{"formula": "Co₄VLu", "sg": "F4̄3m, No. 216", "xc": "PBEsol+DMFT", "maximum long-time d-shell magnetic moment in the paramagnetic phase [μB]": 0.819, "largest instantaneous d-electron local moment [μB]": 2.171, "quasiparticle mass enhancement factor m*/m_b": 1.599}
{"formula": "ordered In₀.₅Ga₁.₅NAs", "sg": "P4̄m2, No. 115", "xc": "DFT-r2SCAN", "calculated density [g/cc]": 5.979, "nearest-neighbor distance averaged over all atoms [Å]": 2.202, "length of lattice vector a [Å]": 3.696, "c-axis lattice parameter [Å]": 10.20, "average distance between N and its 4 nearest neighbours [Å]": 2.068}